crystal, space group, system, theory, calculated band gap [eV]
AlB2-type zirconium diboride, "P6/mmm, #191", at 5 gigapascals, PBEsol, 0.00
TlBiTeSe, "C2/m, #12", -, rev-vdW-DF2, 0.31
NbTiMo2, "Cmmm, #65", using the NbWMo2 cell parameters, AM05, 0.00
delafossite LaCuO2, "R-3m, #166", -, PBE0, 4.52